Calculated properties

LAK gives orthorhombic Li5NCl2 (space group Immm) an atomic volume of 15.4 A^3/atom.
PET-OMat-S (machine-learned potential) predicts that Fe7Ni (space group Pmmm) (+2% biaxial strain in the (100) plane) has an atomic volume of 11.7 A^3/atom.
r2SCAN meta-GGA predicts that trigonal ordered TaW4.5Mo0.5 (space group P-3m1) has an atomic volume of 16.2 A^3/atom.
DFT (PBEsol) gives Ba2Li4Sn2SeS5Te2 (space group Cm) an atomic volume of 25.6 A^3/atom.
r²SCAN+rVV10 gives rhombohedral WTa4Te10 (space group R3m) an atomic volume of 27.0 A^3/atom.
r2SCAN meta-GGA gives trigonal Zn3SSe2 (space group P3m1) an atomic volume of 21.6 A^3/atom.
DFT (PBEsol) gives tetragonal Al2CoIr2FeZr2 (space group P-4m2) (+1.5% uniaxial strain along [001]) an atomic volume of 14.7 A^3/atom.
r2SCAN meta-GGA predicts that orthorhombic Au3Ni3Sc5Mg (space group Imm2) has an atomic volume of 17.4 A^3/atom.
HSE06 hybrid DFT predicts that orthorhombic Al5Sb3Se3 (space group Pmm2) (+2.4% uniaxial strain along [010]) has an atomic volume of 28.8 A^3/atom.
HSE06 hybrid DFT predicts that monoclinic Sr2BaS3 (space group C2/c) has an atomic volume of 29.3 A^3/atom.
PET-OMat-S (machine-learned potential) predicts that cubic Li3Mg (space group Pm-3m) has an atomic volume of 20.1 A^3/atom.
r2SCAN meta-GGA gives cubic HgRbBr3 (space group Pm-3m) an atomic volume of 34.7 A^3/atom.
rev-vdW-DF2 predicts that monoclinic ordered ZrS0.5Se1.5 (space group Pm) has an atomic volume of 24.5 A^3/atom.
DFT (PBEsol) predicts that NaSnBi (space group P63mc) has an atomic volume of 32.5 A^3/atom.
DFT (PBEsol) gives LaAg5 (space group F-43m) an atomic volume of 19.7 A^3/atom.
HSEsol predicts that monoclinic Al6NiTi (space group C2) has an atomic volume of 14.6 A^3/atom.
DFT (PBEsol) predicts that orthorhombic Np2KTe6 (space group Immm) (+3% biaxial strain in the (001) plane) has an atomic volume of 33.1 A^3/atom.
DFT (PBEsol) gives orthorhombic GeSi6C (space group Amm2) (-1.5% uniaxial strain along [001]) an atomic volume of 17.5 A^3/atom.
r2SCAN meta-GGA predicts that tetragonal ZrBa2O2Se2 (space group I4/mmm) has an atomic volume of 22.5 A^3/atom.
DFT (PBEsol) gives HfZr2O (space group C2) an atomic volume of 17.2 A^3/atom.
r2SCAN meta-GGA predicts that cubic GaFeMnMo (space group P-43m) (remark: doubtful: a missing or small moment may come from starting with too little spin, or none) has an atomic volume of 12.3 A^3/atom.
PET-OMat-S (machine-learned potential) gives cubic WKCsBr6 (space group F-43m) an atomic volume of 35.8 A^3/atom.
DFT (PBEsol) gives monoclinic HgNaSe (space group C2/m) (-1% uniaxial strain along [001]) an atomic volume of 27.3 A^3/atom.
MACE-MPA-0 (machine-learned potential) gives orthorhombic ordered MoGe0.75Sn0.25 (space group Amm2) (at 1 GPa) an atomic volume of 19.1 A^3/atom.
r2SCAN meta-GGA gives TaWIrRh5 (space group Amm2) an atomic volume of 14.3 A^3/atom.
MACE-MPA-0 (machine-learned potential) predicts that Mn3Co3Pt2Ni2 (space group P4mm) has an atomic volume of 12.5 A^3/atom.
DFT (PBEsol) gives Al5P2AsSb2 (space group P1) (remark: doubtful: it relaxed to a cell whose proportions differ from the given one's by over 8%) an atomic volume of 24.1 A^3/atom.
DFT (PBEsol) predicts that tetragonal ordered Sc0.8Ga0.2N (space group I-4m2) has an atomic volume of 13.7 A^3/atom.
rMS-RPBEl gives rhombohedral RhCoCl6 (space group R-3) (at 6 GPa) (remark: doubtful) an atomic volume of 18.9 A^3/atom.
DFT (PBEsol) gives monoclinic AlCu4Co2 (space group C2/m) an atomic volume of 11.3 A^3/atom.
r2SCAN meta-GGA predicts that MoRu8 (space group I4/mmm) has an atomic volume of 13.8 A^3/atom.
r²SCAN+D3(BJ)+SOC predicts that ScI3 (space group Cmcm) has an atomic volume of 37.5 A^3/atom.